Computed values

formula & symmetry & method & result \\
\hline
Rb$_{3}$LiBr$_{4}$ & Pmmn & HSE06 & computed least direct gap 5.36 eV \\
Ni$_{3}$PdPt$_{2}$O$_{9}$ & P3c1 & r2SCAN+U & density 8.71 g/cm³; energy above competing phases 18 meV/atom \\
Bi$_{14}$O$_{14}$(TeO$_{3}$)$_{4}$TeSe$_{2}$ & Fmm2 & r2SCAN+rVV10 with the gap of HSE06, with independent particles & film's extinction coefficient k at 248 nm 1.65; film's refractive index n at 248 nm 2.86 \\
Mg$_{15}$Ti$_{2}$O$_{14}$NF$_{4}$ & P$\bar{3}$m1 & r2SCAN, from the optical spectrum & plasma energy of the free electrons 2.02 eV \\
chalcopyrite-type BeSiP$_{2}$ & - & r2SCAN & density 2.46 g/cm³; energy above competing phases -153 meV/atom; cohesive energy 4.27 eV/atom \\
Sc$_{2}$SbO$_{2}$ & I4/mmm & r2SCAN & shear modulus 35 GPa; Young's modulus 94 GPa \\
LiCu$_{2}$ & Fd$\bar{3}$m & r2SCAN & volume 13.3 Å³ per atom \\
CaAu & Cmcm & r2SCAN & formation energy -0.85 eV per atom \\
Sr$_{2}$WO$_{5}$ & Pna2$_{1}$ & r2SCAN+U & volume 13.8 Å³ per atom \\
NaLi$_{2}$Sn & Fm$\bar{3}$m & r2SCAN & least plasma energy over polarisations 4.97 eV; ratio of the second-greatest to the greatest of the three principal plasma energies 1; share of sunlight that a flat surface absorbs 44 %; transmittance of daylight through a film 10 nm thick 87 %; plasmonic quality −ε1/ε2 at 633 nm 0.00; reflectance at 633 nm 17 % \\
ScZr$_{2}$ & P6$_{3}$/mmc & r2SCAN & bulk modulus 76 GPa \\
half-Heusler TaIrSn & - & HSE06 & formation energy -0.72 eV per atom \\